First-principles data

ωB97M-V//PBE0-D3(BJ) run on gas-phase reaction BMe3 + H2S → BMe2(SH) + CH4 (remark: not checked against measurements) finished: 298 K reaction enthalpy = -80.4 kJ mol⁻¹, reaction Gibbs free energy at 298 K and 1 bar = -76 kJ mol⁻¹, reaction Gibbs free energy at 500 K and 1 bar = -73 kJ mol⁻¹, reaction Gibbs free energy at 700 K and 1 bar = -71 kJ mol⁻¹
transition-state theory on optB88-vdW//r2SCAN+rVV10 (no better than guessing on published processes) run on bare TiN(100) versus amorphous SiO2 with 4.1 OH per nm², initial uptake of tricarbonyl(trimethylenemethane)ruthenium after the inhibitor butylphosphonic acid (100 Pa; a full layer wherever it stays), at 10 Pa precursor (remark: r2SCAN+rVV10 missed its lab check on sticking probabilities; first steps on ideal surfaces, not a film's selectivity; one patch of a glass that a learned potential made; the reference surface relaxed to a lower form; the slab has a lower form; this approach missed its lab check on selectivity; uptake on SiO2 may be too high; uptake on TiN(100) may be too low) finished: base-10 logarithm of the TiN(100)-to-SiO2 uptake rate ratio at 150 °C = -95.4, base-10 logarithm of the TiN(100)-to-SiO2 uptake rate ratio at 250 °C = -77.3, base-10 logarithm of the TiN(100)-to-SiO2 uptake rate ratio at 350 °C = -65.0
r2SCAN run on face-centered cubic iridium, substitutional Ti dopant (Ti_Ir) (remark: the same calculation in PBEsol missed its lab check) finished: one third of the trace of the isotropic elastic dipole tensor, Tr(P)/3 (positive if the defect expands the lattice) = 1.0 eV
DD-PBE0 on r2SCAN+rVV10 geometries run on a (100) superlattice of rutile TiO2 and GeO2, 7 and 1 cation planes in turn, stress-free, space group P2/m (remark: not checked against measurements) finished: calculated bandgap = 3.0 eV
PBEsol run on PtSbSe [P213], r2SCAN-optimized geometry finished: v_F (Fermi-surface average) = 4.84 ×10⁵ m/s
RPBE//r2SCAN+rVV10 run on F-terminated wurtzite ZnO(10-10) with 11.9 F/nm², reaction Zn(C2H5)* + F* + Zn(C2H5)2(g) → Zn(C2H5)2* + ZnF(C2H5)(g) at a top Zn atom (originally bonded to 4 F and 1 O), lateral cell area of 1.34 nm² (remark: not checked against measurements; a state may be metastable; the surface is metastable, as it has a lower form) finished: reaction energy of the ligand's uptake = 0.34 eV
HSE06 on r2SCAN geometries run on amorphous Ga2O3, Ga atom (neighbours O at 1.85, 1.85, 1.86 and 1.89 Å; nearest metal Ga at 3.02 Å; 4.64 Å from the defect) at an O vacancy holding one H (charge 0; as H on metal; the missing O was bonded to 3 Ga; nearest metals Ga at 1.8 Å, Ga at 2.0 Å, Ga at 2.1 Å, Ga at 3.2 Å and Ga at 3.4 Å) (remark: not checked against measurements; a learned potential made the glass; this method's Ga and In couplings were 30 to 70% too small in two measured radicals; the isotropic part lacks core polarization; this form is never the stable one in HSE06) finished: isotropic hyperfine coupling a_iso of gallium-69 = 44.2 MHz, gallium-69 principal hyperfine value of least magnitude = 42.0 MHz, intermediate-magnitude principal value of the ⁶⁹Ga hyperfine tensor = 42.2 MHz, largest-magnitude ⁶⁹Ga A-tensor principal component = 48.3 MHz
r2SCAN+rVV10//rev-vdW-DF2 run on elementary step CH2CH2I* + * → C2H4* + I* on Ni(111) (remark: the same calculation in rev-vdW-DF2 missed its lab check; the saddle is mainly another motion than the bond's breaking) finished: intrinsic activation energy of the surface step, from the adsorbed reactant = 0.10 eV